Computed values

SrPtIn2 in Cmcm, (001) surface, 4.0 Å film
functional: PBEsol
electron work function: 3.4 eV

GeSSe, neutral Ge vacancy (V_Ge) in a sheet, biaxial strain ε_∥ = -1%, cell size 36 atoms
functional: LDA
remark: doubtful
electron work function: 5.3 eV

SnPd(001) surface in Pnma, slab thickness = 12.6 Å
functional: PBEsol
electron work function: 4.3 eV

HfNi4As2, (001) film, about 8 Å thick (on the ordered crystal's own axes), with Fe for the outermost Ni
functional: revPBE
electron work function: 3.9 eV

Al4Li5(11-20) surface in P-3m1, slab thickness = 8.9 Å
functional: PBE+D3(BJ)
electron work function: 3.9 eV

NbP (niobium phosphide) in P-6m2, (11-20) slab, slab thickness = 8.2 Å
functional: PBEsol
electron work function: 4.1 eV

Pd2Pt3(10-11) surface in R-3m, slab thickness = 4.8 Å
functional: PBE
electron work function: 5.5 eV

CoTi in Pm-3m, (110) surface, 16.6 Å film
functional: RPBE
remark: doubtful
electron work function: 3.6 eV

ZrCaSi2, (010) film, thickness ≈ 8 Å, indices referred to the ordered cell, La substituted for the outermost Ca
functional: revPBE
electron work function: 3.2 eV

PdTiSi2(010) surface in Pmc21, slab thickness = 9.5 Å
functional: PBEsol
electron work function: 4.7 eV

CuO (cupric oxide) in P63mc, (10-10) slab, slab thickness = 10.6 Å
functional: PBEsol
electron work function: 5.8 eV
observed: CuO (C2/c): work function = 5.34 eV (photoemission)

B1 zirconium nitride(001) surface, slab thickness = 6.8 Å
functional: r2SCAN
electron work function: 2.0 eV
observed: ZrN (Fm-3m): work function = 3.9 eV

VTa(100) surface in P21/m, slab thickness = 8.3 Å
functional: RPBE
electron work function: 3.1 eV

ordered Cd0.5Zn0.5O(110) surface in P4/mmm, slab thickness = 6.8 Å
functional: PBEsol
electron work function: 4.8 eV

NbMo2 in P-3m1, (0001) surface, 8.4 Å film
functional: PBE
electron work function: 3.9 eV

AlMnY, (100) film, thickness ≈ 10 Å, indices referred to the ordered cell, Ga substituted for the outermost Al
functional: PBEsol
electron work function: 3.7 eV